formula	system	functional	remark	result
ligand elimination from Al(CH<sub>3</sub>CH(CH<sub>2</sub>)CH<sub>3</sub>)3* to Al(CH<sub>3</sub>CH(CH<sub>2</sub>)CH<sub>3</sub>)2* + CH<sub>3</sub>CH(CH<sub>2</sub>)CH<sub>3</sub>* on the N(CH<sub>3</sub>)<sub>2</sub>-covered (3.4 per nm²) Al/Sc-terminated (111) face of Al<sub>3</sub>Sc	A = 2.03 nm²	RPBE//rev-vdW-DF2	the layer rearranges into a higher form than its reference, and a lower one may exist; the barrier may be far too high, as the top wasn't joined to the reactant; getting through the layer probably has a higher barrier; no saddle, as the path falls straight to the products; the reactant is unbound in this method, so this means little	barrier along the proposed path, relative to the adsorbed reactant 3.00 eV
reaction SiH<sub>3</sub>CH<sub>3</sub>* → CH<sub>3</sub>* + SiH<sub>3</sub>* on the Co/Si termination of CoSi(100) precovered by acac at 2.6 per nm²	1.56 nm² cell, acac: acetylacetonate	rev-vdW-DF2	this method missed its lab check on clean surfaces' barriers; no saddle, and the path may rise further	barrier along the proposed path, relative to the adsorbed reactant 1.16 eV; maximum energy along the proposed path relative to the separately adsorbed products 0.54 eV; E<sub>max</sub> of the proposed path vs. gas-phase reactant 0.81 eV
reaction Rh(CH2CHCH2)(CO)2* → Rh(CH2CHCH2)(CO)* + CO* on Si-terminated MnP-type RhSi(011) (axes b < a < c) precovered with 12.6 H per nm²	A = 1.58 nm²	rev-vdW-DF2	this method missed its lab check on clean surfaces' barriers; the layer rearranges into a higher form than its reference, and a lower one may exist; the surface itself rearranges; no saddle was found on the path	barrier along the proposed path, relative to the adsorbed reactant 1.13 eV
the reaction Al(CH3)2Cl* → Al(CH3)2* + Cl* on Al-terminated γ-TiAl(110) precovered with 3.7 CH3CH(CH3)O per nm²	1.37 nm² cell	optB88-vdW//rev-vdW-DF2	the same calculation in rev-vdW-DF2 missed its lab check on clean surfaces' barriers; an adsorbed state may be short-lived; the layer rearranges into a higher form than its reference, and a lower one may exist; the search may have missed a lower arrangement of the layer; no saddle, as the path falls straight to the products	barrier along the proposed path, relative to the adsorbed reactant 0.24 eV
reaction Cu(hfac)(vtms)* → Cu(hfac)* + vtms* on Al-terminated θ-CuAl2(001) precovered with 5.5 C2H5 per nm²	1.83 nm² cell, hfac: hexafluoroacetylacetonate, vtms: vinyltrimethylsilane, SiC5H12	rev-vdW-DF2	this method missed its lab check on clean surfaces' barriers; the surface itself rearranges; it may split as it lands; no saddle was found on the path	barrier along the proposed path, relative to the adsorbed reactant 1.22 eV
dissociation of adsorbed Ir(CH<sub>3</sub>C(O)CHC(CH<sub>2</sub>)O)(CO)<sub>2</sub> into adsorbed Ir(CO)<sub>2</sub> and adsorbed CH<sub>3</sub>C(O)CHC(CH<sub>2</sub>)O on Ir(100)	-	r2SCAN+rVV10//rev-vdW-DF2	the same calculation in rev-vdW-DF2 missed its lab check; no saddle was found on the path	barrier along the proposed path, relative to the adsorbed reactant 0.55 eV
the reaction Ta(CH3)3Cl2* → Ta(CH3)3Cl* + Cl* on Si-terminated TaSi2(10-12) precovered with 7.9 Cl per nm²	1.53 nm² cell	rev-vdW-DF2	this method missed its lab check on clean surfaces' barriers; the surface itself rearranges; the layer rearranges into a lower form than its reference; the layer has a lower arrangement that the search missed; counts from the reactant's rearranged layer; the top may be too high, as its layer is in a higher form than the reactant's; may include a further rebuilding of the surface; no saddle was found on the path	barrier along the proposed path, relative to the adsorbed reactant 1.21 eV
elementary step Si<sub>3</sub>H<sub>8</sub>* ⟶ SiH<sub>3</sub>SiH<sub>2</sub>* + SiH<sub>3</sub>* on CoSi<sub>2</sub>(111) (Si termination) precovered with 6.3 CH<sub>2</sub>CHCH<sub>2</sub>/nm²	A = 1.12 nm²	RPBE//rev-vdW-DF2	the surface itself rearranges; the search may have missed a lower arrangement of the layer; no saddle, and the path may rise further; the reactant is unbound in this method, so this means little	barrier along the proposed path, relative to the adsorbed reactant 2.85 eV
reaction Mo((CH3)3CN)2(N(CH3)2)2* → Mo((CH3)3CN)2(N(CH3)2)* + N(CH3)2* on Si-terminated Mo5Si3(110)	-	r2SCAN+rVV10//rev-vdW-DF2	the same calculation in rev-vdW-DF2 missed its lab check; the barrier may be far too high, as the top wasn't joined to the reactant; no saddle, as the path falls straight to the products	barrier along the proposed path, relative to the adsorbed reactant 0.37 eV; E<sub>max</sub> of the proposed path vs. gas-phase reactant -2.24 eV
the reaction Zr(MeCp)(CH3)* → Zr(CH3)* + (MeCp)* on Si-terminated ZrSi2(021) (axes c < a < b)	-	r2SCAN+rVV10//rev-vdW-DF2	the same calculation in rev-vdW-DF2 missed its lab check; no saddle was found on the path	barrier along the proposed path, relative to the adsorbed reactant 1.96 eV
reaction Al(CH3O)* → Al* + CH3O* on Al-terminated D023-ZrAl3(110)	-	optB88-vdW//rev-vdW-DF2	the same calculation in rev-vdW-DF2 missed its lab check; the barrier may be far too high, as the top wasn't joined to the reactant; no saddle, as the path falls straight to the products	barrier along the proposed path, relative to the adsorbed reactant 0.26 eV
dissociation of adsorbed Ti(CH<sub>3</sub>)<sub>2</sub> into adsorbed Ti(CH<sub>3</sub>) and CH<sub>3</sub> on Si/Ti-terminated C54-TiSi<sub>2</sub>(131) (axis setting a < b < c)	-	r2SCAN+rVV10//rev-vdW-DF2	the same calculation in rev-vdW-DF2 missed its lab check; the surface itself rearranges; no saddle was found on the path	barrier along the proposed path, relative to the adsorbed reactant 1.07 eV